formula & system & functional & remark & initial-state O 1s core-level shift (CLS) from the mean O binding energy in the defect-free film [eV] & O 1s BE shift (initial state only, same atom, defective minus pristine) [eV] \\
\hline
low-density a-InGaZnO$_{4}$ model with ρ = 4.75 g·cm⁻³ & O atom (bonded to 3 In and 1 Zn; 3.28 Å from the defect) at interstitial H (charge +1; as a hydroxyl; nearest metals In at 2.5 Å, In at 2.6 Å, In at 2.7 Å, Zn at 2.9 Å and Ga at 3.2 Å) & r²SCAN & not checked against measurements; a learned potential made the glass; without the cell's charged background, about 0.2 eV higher per unit of positive charge; with the core hole its sign may differ & 0.51 & 0.46 \\